Simulation summary

Calculations on a neutral Re atom interacting with a neutral Au atom in vacuum (lowest state identified, negative values mean the gold end is negative) with scalar-relativistic r²SCAN yield an electric dipole moment at an internuclear distance of 1 Å of -1.11 D, an electric dipole moment at an internuclear distance of 1.1 Å of -1.34 D, an electric dipole moment at an internuclear distance of 1.2 Å of -0.15 D, an electric dipole moment at an internuclear distance of 1.3 Å of -0.40 D, an electric dipole moment at an internuclear distance of 1.4 Å of -0.62 D and an electric dipole moment at an internuclear distance of 1.5 Å of -0.12 D.
With scalar-relativistic r²SCAN, we obtain for a neutral Sb atom interacting with a neutral Hf atom in vacuum (lowest state identified, negative values mean the hafnium end is negative) an electric dipole moment at an internuclear distance of 0.9 Å of 5.29 D, an electric dipole moment at an internuclear distance of 1 Å of 5.13 D, an electric dipole moment at an internuclear distance of 1.1 Å of 2.26 D, an electric dipole moment at an internuclear distance of 1.2 Å of 2.42 D, an electric dipole moment at an internuclear distance of 1.3 Å of 2.39 D and an electric dipole moment at an internuclear distance of 1.4 Å of 2.18 D.
With scalar-relativistic r²SCAN, we obtain for an isolated pair of neutral Cd and La atoms (lowest electronic state found, positive if the La end is positive) an electric dipole moment at an internuclear distance of 0.8 Å of -1.58 D, an electric dipole moment at an internuclear distance of 0.9 Å of 0.30 D, an electric dipole moment at an internuclear distance of 1 Å of 2.27 D, an electric dipole moment at an internuclear distance of 1.1 Å of 3.80 D, an electric dipole moment at an internuclear distance of 1.2 Å of 5.22 D and an electric dipole moment at an internuclear distance of 1.3 Å of 6.21 D.
Calculations on an isolated pair of neutral Ge and Y atoms (lowest electronic state found, positive if the Y end is positive) with scalar-relativistic r²SCAN yield an electric dipole moment at an internuclear distance of 0.3 Å of 0.93 D, an electric dipole moment at an internuclear distance of 0.35 Å of -0.60 D, an electric dipole moment at an internuclear distance of 0.4 Å of 1.93 D, an electric dipole moment at an internuclear distance of 0.45 Å of 3.00 D, an electric dipole moment at an internuclear distance of 0.5 Å of 2.53 D and an electric dipole moment at an internuclear distance of 0.6 Å of 3.67 D.
With ωB97M-V without VV10//ωB97X-D3(BJ), we obtain for gaseous AlMe(PH3) (name: methyl(phosphine)aluminium) a dipole moment of 2.31 D.
With scalar-relativistic r²SCAN, we obtain for an isolated pair of neutral Fe and Rh atoms (lowest electronic state found, positive if the Rh end is positive) an electric dipole moment at an internuclear distance of 2 Å of 0.03 D.
With ωB97M-V without VV10//ωB97X-D3(BJ), we obtain for gaseous BH3(py) (name: trihydrido(pyridine)boron) a dipole moment of 6.69 D.
Calculations on gaseous CuCp with PBE0-D3(BJ) yield a dipole moment of 2.35 D, an E$_{HOMO}$ of -5.68 eV, a calculated E$_{LUMO}$ − E$_{HOMO}$ of 3.53 eV, a ZPVE of 216.4 kJ/mol, an entropy at 298 K and standard pressure of 303 J/(mol K) and an ω of the strongest IR band (harmonic) of 784 cm⁻¹.
With ωB97M-V without VV10//ωB97X-D3(BJ), we obtain for gaseous GeS2 (name: germanium disulfide) a dipole moment of 0.00 D.
With ωB97X-D3(BJ), we obtain for gaseous Hf(N(SiH3)2)(CH3O)3 a dipole moment of 2.13 D.
Calculations on gaseous Nb(SiF3)F4 with ωB97X-D3(BJ) yield a dipole moment of 1.93 D.
With ωB97M-V without VV10//ωB97X-D3(BJ), we obtain for gaseous AlCl(NMe2) (name: chloro(dimethylamido)aluminium) a dipole moment of 2.24 D.